Simulation summary

Compound; Space group; System; Method; Result
monoclinic Mo4W5; C2/m; -; AM05; density of states within about 0.2 eV of the Fermi level 0.529 states/eV per atom
orthorhombic BiAsTe; Pnma; -; DFT (r2SCAN); "lattice constant a 8.540 Å; lattice constant b 4.065 Å; lattice constant c 10.93 Å; density 7.200 g/cm³; mean distance to the nearest neighbour 2.785 Å"
MgHg3S4; R3m; -; DFT (LDA); computed band gap 0.00 eV
gamma-trisilicon tetranitride; -; ε_[110] = +1.6%, uniaxial; DFT (r2SCAN); "hole mass (harmonic mean over directions) 0.738 m_e; energy relative to the unstrained cell 4.176 meV/atom; uniaxial stress, positive in tension 10.22 GPa"
rhombohedral HgTi2C; R-3m; -; DFT (r2SCAN); energy of formation -0.72 eV per atom
monoclinic C2As2F12N2Te4; P21/c; under 1 GPa; r²SCAN+D3(BJ); "lattice constant a 6.428 Å; lattice constant b 10.26 Å; lattice constant c 12.68 Å; density 4.066 g/cm³; mean distance to the nearest neighbour 1.801 Å; shortest distance from C to its first shell of neighbours 1.155 Å"
tetragonal Ag5FI4; I4/mmm; -; DFT (r2SCAN); computed band gap 0.71 eV
tetragonal Lu5IrIn4; P4/mmm; -; DFT (r2SCAN); "density 10.72 g/cm³; mean distance to the nearest neighbour 3.119 Å; lattice constant a 3.363 Å; lattice constant c 20.90 Å; mean distance from the Lu site to its first shell of neighbours 3.199 Å"
tetragonal Pd3NiZn2; P4/mmm; -; MS0; "density of states within about 0.2 eV of the Fermi level 0.403 states/eV per atom; spin polarisation near the Fermi level -34.70 %; largest spin moment on one atom 0.951 μB"
C8H6Br4; P-1; at 8 GPa; DD-RSH-CAM+SOC; computed smallest direct gap 4.782 eV
YPt2Sn2; I4/mmm; -; HSE12; computed band gap 0.00 eV
trigonal W2MoSe2Te4; P3m1; -; DFT (LDA); computed band gap 0.26 eV